Computed values

monoclinic ordered AlP0.375As0.625 [Cm, no. 8], V_Al^× (site 5 of 8), supercell size: 32 atoms, reference: pure elements by DFT-PBE -> defect formation enthalpy ΔHf 4.54 eV
In2CS [R3m], (11-20) surface, 3.8 Å film by DFT-PBE -> VBM depth below vacuum 5.19 eV